First-principles data

- C2/m In2Ge2O7(010) on R-3 MgTiO3(0001): r2SCAN+rVV10 work per unit area to separate the interface into two free surfaces 1.77 J/m², shortest interfacial contact distance 1.89 angstrom, interface dipole 1.59 eV
- CaF2(110) (Fm-3m)/Bi2Sn2O7(110) (Fd-3m) heterostructure: r2SCAN+rVV10 with HSE06 band edges valence band offset Ev(CaF2) − Ev(Bi2Sn2O7) -2.44 eV, conduction band offset Ec(CaF2) − Ec(Bi2Sn2O7) 3.54 eV
- Im-3m Na(111) on P63/mmc ZrNi3(0001): r2SCAN+rVV10 work per unit area to separate the interface into two free surfaces 1.46 J/m², shortest interfacial contact distance 2.68 angstrom, contact potential difference Φ(Na) − Φ(ZrNi3) -2.05 eV
- MgS(100) (Fm-3m)/SrO(100) (Fm-3m) heterostructure: r2SCAN+rVV10 with HSE06 band edges valence band offset Ev(MgS) − Ev(SrO) 1.93 eV, conduction band offset Ec(MgS) − Ec(SrO) 0.992 eV
- pyrochlore yttrium dititanate: r²SCAN magnetization M 0.0 μ_B/atom
- Fm-3m Ag(111) on I4/m Ga2Te5(100), fit 3: r2SCAN+rVV10 with HSE06 band edges (remark: this method failed a lab check: a barrier's change between two metals on one substrate) φBn 1.19 eV, φBp 0.306 eV
- Ta2N(11-2-1) (P-31m) on an Al(111) (Fm-3m) substrate: r2SCAN+rVV10 work per unit area to separate the interface into two free surfaces 3.15 J/m², shortest interfacial contact distance 2.66 angstrom, contact potential difference Φ(Ta2N) − Φ(Al) 0.212 eV
- Nb2C(100) (Pnma) on ScBO3(10-14) (R-3c): r2SCAN+rVV10 with HSE06 band edges (remark: this method failed a lab check: a barrier's change between two metals on one substrate) φBn 1.40 eV, φBp 4.92 eV
- Fm-3m CaS(100) on Pnma SrHfO3(010): r2SCAN+rVV10 work per unit area to separate the interface into two free surfaces 1.78 J/m², shortest interfacial contact distance 2.45 angstrom, interface dipole 0.577 eV
- SrTiO3(100) (Pm-3m)/WS2(0001) (P63/mmc) heterostructure: r2SCAN+rVV10 with HSE06 band edges valence band offset Ev(SrTiO3) − Ev(WS2) -1.45 eV, conduction band offset Ec(SrTiO3) − Ec(WS2) 0.378 eV
- P63mc BeO(11-20) on P-6m2 GaSe(0001): r2SCAN+rVV10 with HSE06 band edges valence band offset Ev(BeO) − Ev(GaSe) -3.06 eV, conduction band offset Ec(BeO) − Ec(GaSe) 4.75 eV
- P2O5(100) (Pnma) on a BeSe(100) (F-43m) substrate: r2SCAN+rVV10 work per unit area to separate the interface into two free surfaces 0.315 J/m², shortest interfacial contact distance 1.70 angstrom, interface dipole -1.39 eV
- GaSe on SnSe2: HSE06 with r2SCAN's spin-orbit shift theoretical Eg(SnSe2) 1.45 eV, theoretical Eg(GaSe) 2.98 eV
- HfN(100) (Fm-3m) on a ZrB2(0001) (P6/mmm) substrate: r2SCAN+rVV10 work per unit area to separate the interface into two free surfaces 4.21 J/m², shortest interfacial contact distance 2.34 angstrom, contact potential difference Φ(HfN) − Φ(ZrB2) -3.97 eV
- AlGaN2(100) (Pmc21) [wurtzite (11-20)]/MoS2(0001) (R3m) heterostructure: r2SCAN+rVV10 with HSE06 band edges valence band offset Ev(AlGaN2) − Ev(MoS2) -0.906 eV, conduction band offset Ec(AlGaN2) − Ec(MoS2) 2.07 eV
- Rh(111)/single-layer SnSe2 junction: r2SCAN+rVV10 with HSE06 band edges (remark: the sheet didn't stay whole; this method failed a lab check: a barrier's change between two contacts, against spectra) φBn 0.0794 eV, φBp 1.36 eV